Simulation summary

Formula & Symmetry & System & Theory & Remark & Result \\
\hline
CaRuRhC2 & I-4m2 & - & rev-vdW-DF2 & - & DOS within ~0.2 eV of EF 0.348 states/eV per atom \\
tetragonal intermetallic MgTiNi₂Bi₂ & I4̄2d, #122 & - & HSE06 & - & atomic volume 19 Å³ per atom \\
rhombohedral chromium gallium titanium selenide Cr₃GaTiSe₈ & R3m, #160 & Seᵢ⁰, 26-atom supercell, referenced to the pure elements & HSE06 & doubtful: it includes the strain energy of another functional's geometry & formation energy 2.1 eV \\
orthorhombic tantalum niobium phosphide Ta₂NbP & Cmcm, #63 & (010) facet, 9.6 Å slab & r2SCAN+SOC & - & work function φ 4.4 eV \\